{"compound": "orthorhombic La2Ir5Ge3", "space_group": "Ibam, No. 72", "method": "r2SCAN", "σ_abs/V for a small spherical nanoparticle in water at λ = 400–700 nm [μm²/μm³]": 15, "σ_abs/V for a small spherical nanoparticle in water at λ = 700–1350 nm [μm²/μm³]": 5.3}